Calculated properties

With SevenNet-0 (machine-learned potential), we obtain for BaAg2SiTeS2Se (space group Cm, no. 8) (remark: doubtful: the cell and its end members may not have kept one structure) an energy of mixing from BaAg2SiS3Se and BaAg2SiTe3Se in the Cm structure of 6.383 meV/atom.